Q: What does HSE06 (relaxed in HSE06) give for an interstitial O2 molecule in amorphous Ga-Zn oxide (Ga:Zn = 5:1) (at a site beside a void where it rests at charge 0 as a triplet O2 molecule, with O bonded to no metal, and O bonded to no metal) (remark: a learned potential made the glass; not checked against measurements, and a related check on crystals missed; one site in one model)?
A: The effective correlation energy U_eff is 0.67 eV.

Q: What does r2SCAN meta-GGA give for a Si vacancy defect near the (001) Si/Si2N2O interface (3.5 Å into the Si from interface 2, at a site bonded to 4 Si) (remark: one site in one model; a nearby site is lower; a lower state of another sort isn't counted; includes a wider rearrangement of the stack; its rebonding leaves an atom further out short of a bond; not converged with the cell's size; the same calculation in HSE06 missed its lab check)?
A: The effective correlation energy U_eff at charge state +1 is 0.94 eV.

Q: What does HSE06 hybrid DFT give for interstitial H near the interface of HfO2/SiO2 on Si(110) (1.8 Å into the amorphous SiO2 from interface 1, the upper (110) face of Si against SiO2, bonded to 1 O at charge +1, bonded to 1 Hf + 1 Si at charge -1) (remark: one site in one model; the H stays a proton, with its electrons on the stack's own atoms; its depth differs with its charge; this method missed its lab check)?
A: The effective correlation energy U_eff at charge state 0 is -1.22 eV.

Task: estimate the TASK result for As on Ga's site near the interface of HfO2 on GaAs(110) (4.9 Å into the GaAs from interface 2, the lower (110) face of GaAs against HfO2, at a site bonded to 4 As) (remark: one site in one model; the same calculation in HSE06 missed its lab check).
Answer: effective correlation energy U_eff at charge state +1 0.41 eV, effective correlation energy U_eff at charge state 0 0.85 eV and effective correlation energy U_eff at charge state -1 -0.53 eV

Q: What does TASK give for a Mo vacancy near the interface of amorphous HfO2 on monolayer MoS2 (3.1 Å into the monolayer MoS2 from interface 2, at a site bonded to 6 S) (remark: one site in one model; the carrier is trapped on other atoms nearby; not converged with the cell's size; the same calculation in HSE06 missed its lab check)?
A: The effective correlation energy U_eff at charge state 0 is 0.30 eV, the effective correlation energy U_eff at charge state -1 is 0.57 eV and the effective correlation energy U_eff at charge state -2 is 0.75 eV.

Task: estimate the TASK result for interstitial hydrogen near the interface of a HfO2 layer on In-terminated InP(001) (0.5 Å into the amorphous HfO2 from interface 2, the lower cation-terminated (001) face of InP against HfO2, bonded to 1 H at charge +1, bonded to 1 Hf + 1 In at charge -1) (remark: one site in one model; the defect moves or rebonds away from this site; a charge may be bound only by the small cell; the same calculation in HSE06 missed its lab check).
Answer: effective correlation energy U_eff at charge state 0 -0.14 eV

Q: What does HSE06 hybrid DFT give for an interstitial H atom close to the interface between SiO2 and 4H-SiC(11-20) (2.2 Å into the amorphous SiO2 from interface 1, bonded to 1 O at charge +1, bonded to 1 O at charge -1) (remark: one site in one model; includes a wider rearrangement of the stack; the defect moves or rebonds away from this site; the H stays a proton, with its electrons on the stack's own atoms; its depth differs with its charge; this method missed its lab check)?
A: The effective correlation energy U_eff at charge state 0 is -1.74 eV.

Q: What does r2SCAN meta-GGA give for an interface-adjacent O vacancy for o-HfO2(100) on a-SiO2 (1.8 Å into the orthorhombic HfO2 from interface 2, at a site bonded to 3 Hf) (remark: one site in one model; not converged with the cell's size; the same calculation in HSE06 missed its lab check)?
A: The effective correlation energy U_eff at charge state +1 is 0.13 eV, the effective correlation energy U_eff at charge state 0 is 1.04 eV and the effective correlation energy U_eff at charge state -1 is -0.14 eV.

Task: estimate the HISS result for an O vacancy near the interface of amorphous HfO2 on amorphous Al2O3 (0.1 Å into the amorphous Al2O3 from interface 1, at a site bonded to 1 Al + 2 Hf) (remark: one site in one model; the same calculation in HSE06 missed its lab check).
Answer: effective correlation energy U_eff at charge state -1 0.78 eV

Task: estimate the HISS result for N-on-O substitution close to the Al2O3/GaN(0001) heterointerface (0.8 Å into the amorphous Al2O3 from interface 1, the Ga face, (0001), of GaN against Al2O3, at a site bonded to 2 Al + 1 Ga) (remark: one site in one model; the same calculation in HSE06 missed its lab check).
Answer: effective correlation energy U_eff at charge state 0 0.74 eV

Q: What does r2SCAN meta-GGA give for a Ga vacancy near the interface of pseudomorphic Al0.25Ga0.75N on GaN(0001) (3.5 Å into the Al0.25Ga0.75N from interface 2, the N face, (000-1), of GaN against Al0.25Ga0.75N, at a site bonded to 4 N) (remark: one site in one model; a broken-symmetry spin state; the same calculation in HSE06 missed its lab check)?
A: The effective correlation energy U_eff at charge state 0 is 0.93 eV.

Task: estimate the r2SCAN meta-GGA result for a near-interface hydrogen interstitial in HfO2/SiO2/strained Si0.75Ge0.25(001) (lattice-matched in plane to Si) (0.0 Å into the Si0.75Ge0.25 from interface 1, the upper (001) face of Si0.75Ge0.25 against SiO2, bonded to 1 Ge + 1 Si at charge +1, bonded to 1 Si at charge -1) (remark: one site in one model; the same calculation in HSE06 missed its lab check).
Answer: effective correlation energy U_eff at charge state 0 0.22 eV

Task: estimate the HISS result for V_In near the interface of coherently strained In0.5Ga0.5As on InP(001) (8.1 Å into the In0.5Ga0.5As from interface 1, at a site bonded to 4 As) (remark: one site in one model; the defect moves or rebonds away from this site; the same calculation in HSE06 missed its lab check).
Answer: effective correlation energy U_eff at charge state -1 0.30 eV

Q: What does DD-PBE0 give for interstitial oxygen in amorphous indium zinc oxide (In:Zn = 5:1) (at a site where it rests at charge 0 as a peroxide ion, with O bonded to Zn at 2.02 Å, Zn at 2.04 Å, In at 2.26 Å, and O bonded to In at 2.14 Å, In at 2.15 Å) (remark: a learned potential made the glass; not checked against measurements, and a related check on crystals missed; a single hole may be bound too weakly; one site in one model; includes a lasting rearrangement of the glass)?
A: The effective correlation energy U_eff is 0.45 eV.

Task: estimate the HSE06 hybrid DFT result for interstitial-type O defect near the boundary of non-crystalline HfO2 on non-crystalline InGaZnO4 (0.8 Å into the amorphous InGaZnO4 from interface 2, bonded to 1 Hf + 1 In + 1 O at charge +1, bonded to 1 Ga + 2 Hf at charge -2) (remark: one site in one model; includes a wider rearrangement of the stack; the defect moves or rebonds away from this site; not converged with the cell's size; its depth differs with its charge; this method missed its lab check).
Answer: effective correlation energy U_eff at charge state -1 -1.91 eV

Task: estimate the TASK result for interstitial hydrogen close to the interface of a-HfO2 on 1L WSe2 (0.3 Å into the monolayer WSe2 from interface 1, bonded to 1 O at charge +1, bonded to 1 Hf at charge -1) (remark: one site in one model; the same calculation in HSE06 missed its lab check).
Answer: effective correlation energy U_eff at charge state 0 -3.15 eV

Task: estimate the TASK result for V_O close to the interface of SiO2 with unstrained Si0.5Ge0.5(001) (3.1 Å into the amorphous SiO2 from interface 1, at a site bonded to 2 Si) (remark: one site in one model; not converged with the cell's size; the same calculation in HSE06 missed its lab check).
Answer: effective correlation energy U_eff at charge state +1 -1.85 eV

Q: What does HISS give for interstitial oxygen in amorphous indium zinc oxide (In:Zn = 2:1) (at a site where it rests at charge 0 as a peroxide ion, with O bonded to In at 2.21 Å, In at 2.37 Å, and O bonded to In at 2.18 Å, In at 2.18 Å) (remark: a learned potential made the glass; not checked against measurements, and a related check on crystals missed; a single hole may be bound too weakly; one site in one model; includes a lasting rearrangement of the glass)?
A: The effective correlation energy U_eff is -1.96 eV.

Task: estimate the HISS result for nitrogen substituting for oxygen in amorphous indium zinc oxide with In:Zn = 1:5 (at an O site originally bonded to Zn at 2.08 Å, Zn at 2.08 Å, In at 2.20 Å, In at 2.31 Å) (remark: a learned potential made the glass; not checked against measurements, and a related check on crystals missed; a single hole may be bound too weakly; one site in one model; includes a lasting rearrangement of the glass).
Answer: effective correlation energy U_eff -0.39 eV